Simulation summary

We ran GGA-PBE on a P_S center in wurtzite ZnS (P6_3mc, hexagonal) (site fraction 1/18) and found that its lattice constant a is 3.837 Å, its lattice constant c is 6.328 Å, its mean distance from the doped site to its 4 nearest neighbours is 2.324 Å and its change in volume per atom is 0.122 %.
We ran DFT-LDA on Zn substituting for Co in CoAl3 (P4/mmm) (1 in 8) (remark: doubtful: it includes the strain energy of another functional's geometry) and found that its substitution energy is 1.58 eV.
We ran GGA-PBE on the (010) face of α-SnS (d_slab = 8.0 Å) and found that its electron affinity is 4.01 eV. Measurements on SnS (Pnma) find an electron affinity of 3.65 eV (single crystal, 300 K, XPS and IPES).
We ran r2SCAN+D3(BJ) on a nanosheet of TiZrHfS6 (R3, rhombohedral) (thickness of 2 layers) and found that its cleavage energy is 0.37 J/m².
We ran AM05 on a V_Mo (q = 0) center in MoGeSi (I4mm, tetragonal) (27-atom simulation cell, with respect to the elemental phases) (remark: doubtful: it includes the strain energy of another functional's geometry) and found that its defect formation energy is 3.26 eV.
We ran r²SCAN on the (11-20) face of AlBAs2 (R3m, rhombohedral) (d_slab = 7.4 Å) (remark: doubtful: it includes the strain energy of another functional's geometry) and found that its surface energy is 0.66 J/m².
When the (010) face of Mo2WTaSi8 (Cmm2, orthorhombic) (d_slab = 3.9 Å) is calculated with r2SCAN+rVV10, the density of states within about 0.2 eV of the Fermi level is 1.011 states/eV per atom.
When Al2Ga2InSb4As (Cm, monoclinic) is calculated with DFT-LDA, the energy of formation is -0.18 eV per atom.